compound & space group & system & theory & remark & result \\
\hline
interface-adjacent O interstitial in the Al2O3/Al0.25Ga0.75N(0001) heterostructure & - & 5.4 Å into the Al0.25Ga0.75N from interface 2, the N face, (000-1), of Al0.25Ga0.75N against Al2O3, bonded to 2 Al + 2 Ga at charge +2, bonded to 2 Al + 1 N at charge 0 & HSE06 hybrid DFT & one site in one model; shallow levels aren't counted; includes a wider rearrangement of the stack; the defect moves or rebonds away from this site & lowest-energy charge state with the Fermi level at the Al0.25Ga0.75N valence band edge 2 e; stable charge state at the CBM of Al0.25Ga0.75N 0.00 e \\
C-doped InAlP2 (P-4m2, 1.4×10²¹ cm⁻³, 12.5% of Al sites substituted) & - & chemically ordered alloy, neutral supercell dopants, host r2SCAN lattice constants, m site symmetry, SOC neglected & r2SCAN meta-GGA & not checked against measurements; another form is close in energy, and other methods may prefer it; the valence band edge is ill-defined & theoretical mean position of the lowest impurity band in the majority spin channel within the gap above E_VBM 0.47 eV; theoretical onset of the lowest majority-spin impurity band in the gap relative to E_VBM 0.32 eV; theoretical E_top − E_VBM of the lowest majority-spin in-gap impurity band 0.58 eV; filling of the lowest majority-spin dopant-induced band inside the gap 100 %; C site-projected fraction of the lowest majority-channel impurity band in the gap 28 %; C-neighbor share of the lowest majority-spin in-gap impurity band 27 % \\
gas-phase protolysis MnCp2 + HCOOH → Mn(HCOO)Cp + CpH & - & - & transition-state theory with Eckart tunneling on PBE0-D3(BJ)//ωB97X-D3(BJ) & the same calculation in ωB97M-V missed its lab check on rates; a ground state's spin is unsure & log10 of the high-pressure-limit rate constant (cm³ molecule⁻¹ s⁻¹) at 100 °C -12.3; log10 of the high-pressure-limit rate constant (cm³ molecule⁻¹ s⁻¹) at 200 °C -12.8; log10 of the high-pressure-limit rate constant (cm³ molecule⁻¹ s⁻¹) at 300 °C -13.0; log10 of the high-pressure-limit rate constant (cm³ molecule⁻¹ s⁻¹) at 400 °C -13.2 \\
amorphous In-Ga-Zn oxide (In:Ga:Zn = 2:1:3) & - & O atom (bonded to 2 In, 1 Ga and 1 Zn; to 1 In, 1 Ga and 1 Zn without the defect; 3.43 Å from the defect) at an O vacancy (charge +2; the missing O was bonded to 2 Ga and 2 Zn; nearest metals Ga at 2.1 Å, Zn at 2.2 Å, Zn at 2.4 Å, Ga at 2.4 Å and Zn at 3.2 Å) & r2SCAN meta-GGA & such values missed their lab check; a learned potential made the glass & ¹⁷O quadrupole coupling C_Q (eQV_zz/h) 3.37 MHz; electric-field-gradient (EFG) asymmetry η 0.65 \\
Zn_i in amorphous Na2Si2O5 & - & charge state +2, EF at midgap, averaged over the lowest-energy site of each cell & DD-PBE0 on r2SCAN geometries & not checked against measurements; a learned potential made the glass & E_sol vs. isolated Zn atom -2.43 eV \\
α-Al2O3 & R-3c, rhombohedral & Zr_Al-C_O associate, global-minimum configuration found for each charge state & DD-r2SCAN & the supercell may bias an open shell's anisotropy; not checked against measurements & biaxial strain coefficient of the formation energy, (001) plane, tensile strain positive, charge state q = 0 -461 meV/%; lowest slope of formation energy vs. tensile strain among defect orientations, uniaxial stress along [100], charge 0 -173 meV/%; highest slope of formation energy vs. tensile strain among defect orientations, uniaxial stress along [100], charge 0 -153 meV/% \\
amorphous gallium zinc oxide with an atomic Ga:Zn ratio of 1:5 & - & Zn atom (bonded to 4 O; 3.54 Å from the defect) at an O vacancy holding one H (charge +1; as H on metal; the missing O was bonded to 1 Ga and 3 Zn; nearest metals Ga at 1.7 Å, Zn at 2.0 Å, Zn at 2.3 Å, Zn at 2.4 Å and Zn at 3.4 Å) & r2SCAN meta-GGA & not checked against measurements; a learned potential made the glass; without the cell's charged background, about 0.2 eV higher per unit of positive charge; with the core hole its sign may differ & Zn 1s XPS binding energy shift (initial-state approximation) referenced to the mean of all Zn sites in the defect-free film 0.25 eV; initial-state Zn 1s core-level binding energy shift relative to the same atom in the defect-free structure 0.08 eV \\
perovskite BaZrO3:(Bi,K) with 1 Bi and 1 K on the Ba sublattice, 8 formula units & - & stress-free Pm cell, most stable ordering found, pseudocubic frame with a ≤ b ≤ c, single-domain state at 0 K, strain held fixed & DFT-LDA & the same calculation in r2SCAN+rVV10 missed its lab check; the cell is polar, so this may be a frozen ferroelectric's response & smallest eigenvalue of the static dielectric tensor 35.0; median eigenvalue of the static permittivity tensor εs 41.8; max. principal static k-value 48.0 \\
a-InGaZnO (In:Ga:Zn = 1:1:4) & - & Zn atom (neighbours O at 1.95, 1.96 and 1.98 Å; nearest metal Zn at 2.72 Å; 1.78 Å from the defect) with the most spin in its sphere at an O vacancy (charge +1; the missing O was bonded to 4 Zn; nearest metals Zn at 1.8 Å, Zn at 2.1 Å, Zn at 3.1 Å, Zn at 3.2 Å and In at 3.4 Å) & LAK on r2SCAN geometries & a learned potential made the glass; it may ionize in a larger cell; this form is never the stable one in HSE06 & s-channel spin population in the atom's projector augmented-wave sphere 0.063 electrons; on-site p spin magnetisation within the PAW radius 0.054 electrons; d-projected spin population within the atomic PAW sphere 0.004 electrons \\
3C-SiC (space group F-43m) doped with 1.5×10²¹ cm⁻³ O occupying 3.12% of the Si sites & - & periodic array of neutral dopants, at the undoped r2SCAN lattice, lowest competing form, site symmetry 3m & r2SCAN meta-GGA & not checked against measurements & relative energy with respect to the preferred configuration with site symmetry mm2 0.43 eV; interatomic distance from O averaged over its first nearest neighbors (1NN) 2.003 angstrom; shortest distance from O to an atom in its first coordination shell 1.502 angstrom; maximum O–ligand bond length 2.170 angstrom; O off-centering distance 0.34 angstrom \\
GaAs & - & Si_As-O_As associate, charge -1, spin 1/2, about C1 symmetry, nucleus: Ga with 4 As at 2.45 to 2.46 Å, 4.05 Å from the atom with the most spin, the lower in isotropic coupling's size of 2 such & PBEsol on HSE06 geometries & this charge is never the stable one & site spin magnetisation (Voronoi-cell integration) 0.022 electrons \\
hydroxylated monoclinic ZrO2(-111), with 4.5 bridging OH per nm² & - & surface Zr atom (bonded to 6 O, and to O of the adsorbate; 1.2 Å below the adsorbate-free surface's top heavy atom) beside the adsorbed product of the step (O)2Zr(NEtMe)2* + H2O → (O)2Zr(NEtMe)(OH)* + HNEtMe (earlier: Zr(NEtMe)4 binds at O-H and loses NEtMe as HNEtMe, then the grafted group loses NEtMe as HNEtMe to another O-H), coverage 0.75 per nm² & r2SCAN ΔSCF on r2SCAN+rVV10 geometries & its lab check passed, but had no case like this; its calibration, in a metal, may not carry over; the product may have lower forms; less sure for a transition metal in a compound & Zr 3d5/2 binding energy (referenced to the vacuum level of the adsorbate-free surface, calibrated to one measured line) 186.40 eV \\
polar orthorhombic (Pca21) HfO2 with N on 3.12% of the anion sites and compensating vacancies on 1.56% of the O sites & - & (001) film at -2% biaxial strain, Hf32O61N2 cell, single domain, axis 1 the long one and 3 along the polarization as counted from fluorite & r2SCAN meta-GGA & not checked against measurements & elastic stiffness constant C44 95 GPa; elastic stiffness constant C55 101 GPa; elastic stiffness constant C66 144 GPa \\
one adsorbed Sb atom on an Pd(100) substrate & - & - & r2SCAN+rVV10 & this method missed its lab check on barriers; the slab's magnetism may be an artefact & lowest-barrier direction's hop activation energy 1.229 eV; energy barrier for the exchange mechanism with a surface atom 1.010 eV \\
single-layer AgScP2Se6 with the CuInP2S6 structure & - & paraelectric phase, on the ferroelectric lattice & DFT (PBEsol) & not checked against measurements; it has no polar well & relative energy (polar phase taken as zero) 0.0 meV per 10-atom cell \\
GaN(10-10) whose top Ga and N atoms carry one OH and one H respectively, after adsorbing 6.1 HCl per nm² & - & 0.99 nm² surface cell & HSE06//r2SCAN+rVV10 & a rebuilt layer, which a real surface needn't reach & vacuum level shift relative to the unmodified surface, referenced to the electrostatic potential deep in the slab 1.17 eV \\
layered hexagonal GaN co-doped with 37.5 cat% Zn and 12.5 cat% W, held flat & - & 0 GPa, Ga24Zn18W6N48 quasirandom supercell, single configuration & DFT-LDA & not checked against measurements; a structure has almost no gap, so the k-mesh may be too coarse; an electronic state is unsure & relative energy with respect to the wurtzite phase 203.1 meV per formula unit \\
decomposition step of surface-bound cyclic CCCH2CH2CCHCH2CH to cyclic CCCH2CH2CCCH2CH plus adsorbed H on Ir(100) & - & - & r2SCAN+rVV10//rev-vdW-DF2 & not checked against measurements & reaction energy E_rxn, non-interacting separate adsorbates -0.67 eV \\
N dangling bond (backed by two Si) near the interface of Si3N4 on Si(001) & - & 3.0 Å into the amorphous Si3N4 from interface 1, total charge 0, reaction: N-H + H′2 → N-H′ + HH′ & HSE06 hybrid DFT & one path at one site in one model; not checked against measurements & relative energy of the initial configuration (zero: neutral passivated defect alone + gaseous H2) 0.36 eV; transition-state energy ETS referenced to the isolated neutral passivated dangling bond and H2(g) 2.41 eV \\
c-In2O3 & - & N_O-Mg_In associate, charge +2, spin 1, on the In site with 6 O at a mean 2.19 Å, about C1 symmetry, nucleus: Mg with 5 O at 1.99 to 2.16 Å and 1 N at 2.33 Å, part of the defect, 2.33 Å from the atom with the most spin & PBEsol on HSE06 geometries & the isotropic part lacks core polarization & A_iso(²⁵Mg) 1.16 MHz; ²⁵Mg axial hyperfine parameter b (A∥ = a + 2b) -0.17 MHz \\
(111) face of bare platinum & - & ordered monolayer of the phosphonic acid C18H39O3P (R-PO(OH)2 → RPO3* + H2, R = octadecyl), packing density 4.28 molecules/nm², 2 per supercell & rev-vdW-DF2 & - & number of tail bonds in the gauche conformation 0 per cell; average number of molecule–surface bonds 3 per molecule; average length of the bonds between the molecule's oxygen and surface platinum 2.07 angstrom \\
clean (0001) surface of ruthenium & - & band of the Pt-C stretch of CH3 bonded to Pt (mixed with the skeletal bend at C bonded to three C and Pt; skeletal bend at CH bonded to two C, Pt and Ru; one mode per cell) at the reacting site after the step Pt(MeCp)Me3 → C9H15Pt* + H* (Pt(MeCp)Me3 dissociates at a C-H bond of the ring's methyl), cell area 1.0 nm² & rev-vdW-DF2 & such values missed their lab check in r2SCAN+rVV10; the product may have lower forms & vibrational frequency in the harmonic approximation 565 1/cm \\
the gas-phase ligand exchange Ti(N(CH3)2)2Cl2 + AlH3 → TiH(N(CH3)2)2Cl + AlH2Cl & - & - & collision-limit rate theory on r2SCAN-D4//ωB97X-D3(BJ) & not checked against measurements; no saddle was found, and the real rate may be far lower; one step's saddle wasn't found in DFT; the pair may be trapped as a complex & log10 of an upper limit on the rate constant (cm³ molecule⁻¹ s⁻¹) at 100 °C in the high-pressure limit -13.5; log10 of an upper limit on the rate constant (cm³ molecule⁻¹ s⁻¹) at 200 °C in the high-pressure limit -12.4; log10 of an upper limit on the rate constant (cm³ molecule⁻¹ s⁻¹) at 300 °C in the high-pressure limit -11.7; log10 of an upper limit on the rate constant (cm³ molecule⁻¹ s⁻¹) at 400 °C in the high-pressure limit -11.1 \\
solid Ti(C9H19O4Si2)2(OSiMe3)2 (C9H19O4Si2 has SMILES C[Si](C)(C)OC(=O)C=C([O-])O[Si](C)(C)C) & - & molecular solid in C2/c, primitive cell of 2 formula units, assumed to pack like the corresponding zirconium compound & r2SCAN-D4//rev-vdW-DF2 & the same calculation in rev-vdW-DF2 missed its lab check on differences between like compounds; melting and decomposition are ignored; this method overstates metal-organics' vapor pressures, on average over tenfold & vapour pressure at 25 °C expressed as log₁₀(p/Pa) -0.6; vapour pressure at 75 °C expressed as log₁₀(p/Pa) 2.3; vapour pressure at 125 °C expressed as log₁₀(p/Pa) 4.5; vapour pressure at 175 °C expressed as log₁₀(p/Pa) 6.2; sublimation temperature at 1 Torr vapor pressure 344 K \\
Ru substituting for Ti at the coincidence interface of C54 TiSi2(001) with Ti-terminated TiN(111) & - & one solute atom per 1.38 nm², matched at 7:19 surface cells, rotated by 4.2°, TiN strained by -3.1% and -3.6%, with a the shortest axis and c the longest & r2SCAN meta-GGA & this method missed its lab check; an idealized interface, with no sites tried inside the TiN; may not be fully relaxed; the host has moments that may be an artifact; the interface was relaxed in a higher electronic state; the conductor would break within itself first & Rice-Wang strengthening energy per solute atom (positive = strengthening, negative = embrittling), solute remaining on the TiN surface 2.28 eV; ΔW_sep (solute on the TiN fracture surface) 0.27 J m-2 \\
H_i near the amorphous-SiO2/β-Ga2O3(010) heterointerface & - & z = 0.6 Å into a-SiO2 (z = 0 at interface 2), nearest bonded atoms 1 O at q = +1 and 1 Ga at q = -1 & HSE06 hybrid DFT & one site in one model; this method missed its lab check & effective correlation energy U for defect charge q = 0 -4.54 eV \\
InP & - & As_In, q = +1, 1 unpaired spin, defect density 1e20 cm⁻³, without phonon-carrier scattering & r2SCAN + T-matrix and Boltzmann transport & this method missed its lab check on dopants that give free carriers; the defect's scattering is probably a little low; leaves out scattering by the defect's spin or reorientation & phonon heat conductivity at a temperature of 200 K 25.7 W/m-K; phonon heat conductivity at a temperature of 400 K 15.5 W/m-K; phonon heat conductivity at a temperature of 600 K 11.2 W/m-K \\
gas-phase dissociative ionization e⁻ + Sc(NH2)(NEtMe)2 → Sc(NEtMe)2 + NH2⁺ + 2 e⁻ & - & - & B2GP-PLYP-D3(BJ)//ωB97X-D3(BJ) & not checked against measurements & 0 K thermochemical limit for the reaction 15.41 eV \\
a-InGaZnO (In:Ga:Zn = 4:1:1) & - & O atom (neighbours In at 2.18 Å (which has 5 O), In at 2.26 Å (5 O), In at 2.31 Å (6 O), In at 2.35 Å (5 O); 2.15 Å from the defect) at an O vacancy (charge +2; the missing O was bonded to 2 In and 1 Zn; nearest metals Zn at 1.9 Å, In at 1.9 Å, In at 2.3 Å, In at 3.1 Å and In at 3.2 Å) & HSE06 on r2SCAN geometries & such values missed their lab check; a learned potential made the glass & ¹⁷O quadrupole coupling C_Q (eQV_zz/h) 2.35 MHz; electric-field-gradient (EFG) asymmetry η 0.33 \\
Aurivillius-phase SrBi2Ta2O9 & Cmc2_1, orthorhombic & Ir_Sr & G₀W₀@r2SCAN + r2SCAN relaxation energies & spin-orbit coupling matters here, and is left out; less sure for a partly filled d or f shell; the host's gap is unsure; not converged with the cell's size; not checked against measurements & (3+/2+) triple donor level above the valence band 1.08 eV; (2+/+) double donor level above the valence band 1.53 eV; (+/-) transition level above the valence band 2.71 eV \\
the reaction CH2CHCH2* → CH2CHCH* + H* on Si-terminated MnP-type RhSi(011) (axes b < a < c) precovered with 6.3 Cl per nm² & - & 1.58 nm² cell & RPBE//rev-vdW-DF2 & the barrier may be too low, as DFT didn't follow the whole path & activation barrier relative to the adsorbed reactant 1.19 eV; Ea,rev (from separately adsorbed products) 1.17 eV; transition-state destabilisation relative to the clean surface, both energies referenced to the gas (positive = less stable) 1.56 eV \\
oxidative attack of Cl2 on the Si–Si bond of Si(SiH3)(OH)2–SiH3 (a cluster representing silicon) in water & - & 3 additional explicit water molecules, 1 M etchant, single-step oxidation & PBE0-D3(BJ)/SMD//B3LYP-D4 & this method missed its lab check & ΔG(separated reactants → reactant complex) at 25 °C 11.4 kJ/mol; ΔG‡ relative to separated reactants for 2 Si-Cl bonds forming, Si-Si bond breaking and Cl-Cl bond breaking, 25 °C 48.0 kJ/mol; ΔGPC relative to isolated reactants (T = 25 °C) -395.3 kJ/mol \\